GFN1-xTB (tight binding) run on Ga5AlAs6 [#8], +1.5% isotropic strain within the (001) plane finished: strain-induced change in total energy = 3.408 meV/atom, average of the two in-plane principal stresses (tension taken as positive) = 1.599 GPa
PET-OMAD-S (machine-learned potential) run on Nb3Rh [#223], +1.6% isotropic strain within the (001) plane finished: strain-induced change in total energy = 9.047 meV/atom, average of the two in-plane principal stresses (tension taken as positive) = 5.284 GPa
PBE run on WTiO4 [Cmmm], -2% biaxial strain in the (010) plane (remark: doubtful) finished: strain-induced change in total energy = 17.80 meV/atom
PBE run on Au2CuSn3 [#12], uniaxial strain ∥ [010]: -1% (remark: doubtful) finished: strain-induced change in total energy = 0.152 meV/atom
PBE run on Sr2ZrRuO6 [#87], -2.4% equibiaxial strain in (100), other strain components zero (remark: doubtful) finished: strain-induced change in total energy = 20.14 meV/atom
r2SCAN run on PbSrNb2O6 [P4/mmm], +2.4% biaxial strain in the (001) plane (remark: doubtful) finished: strain-induced change in total energy = 16.29 meV/atom
PBE+D3(BJ) run on ordered InSe0.5S0.5 [#160], strained +3.38% in shear between [1-100] and [0001] finished: strain-induced change in total energy = 1.128 meV/atom, shear stress = 0.407 GPa
PBE+D3(BJ)-ATM run on zincblende AlN, -2% isotropic strain within the (111) plane finished: strain-induced change in total energy = 13.43 meV/atom, average of the two in-plane principal stresses (tension taken as positive) = -10.62 GPa
PET-OMat-S (machine-learned potential) run on ordered Mg0.25Zn0.75O [#38], uniaxial strain ∥ [010]: -0.8% finished: strain-induced change in total energy = 0.293 meV/atom, σ (uniaxial, tension positive) = -0.961 GPa
PBE+D3(BJ) run on KBi2 [#227], +2.4% isotropic strain within the (001) plane (remark: doubtful: the k-mesh, or the interpolation on it, may be too coarse) finished: strain-induced change in total energy = 1.197 meV/atom, average of the two in-plane principal stresses (tension taken as positive) = 0.549 GPa
PBEsol run on T′-La2CuO4 [I4/mmm], +0.75% shear strain between [100] and [001] finished: strain-induced change in total energy = 0.118 meV/atom, shear stress = 0.360 GPa
PET-OMat-S+D3(BJ) (machine-learned potential) run on ordered In0.75Ga0.25Se [#156], uniaxial strain ∥ [1-100]: -2.4% finished: strain-induced change in total energy = 3.041 meV/atom, σ (uniaxial, tension positive) = -1.450 GPa
PET-OMat-S (machine-learned potential) run on MgZnO2 [Pmmn], -2% biaxial strain in the (010) plane finished: strain-induced change in total energy = 6.325 meV/atom, average of the two in-plane principal stresses (tension taken as positive) = -5.386 GPa
PET-OMAD-S (machine-learned potential) run on Ru2CuAl [Pmn21], +1.5% biaxial strain in the (001) plane finished: strain-induced change in total energy = 5.005 meV/atom, average of the two in-plane principal stresses (tension taken as positive) = 4.345 GPa
SevenNet-l3i5+D3(BJ) (machine-learned potential) run on Ba3HfTi2O9 [#38], +2.4% [001] uniaxial strain, lateral dimensions fixed finished: strain-induced change in total energy = 4.907 meV/atom, σ (uniaxial, tension positive) = 4.623 GPa
PET-OMAD-S+D3(BJ) (machine-learned potential) run on InGaSeTe [Cm], -0.75% biaxial strain in the (100) plane finished: strain-induced change in total energy = 0.919 meV/atom, average of the two in-plane principal stresses (tension taken as positive) = -0.686 GPa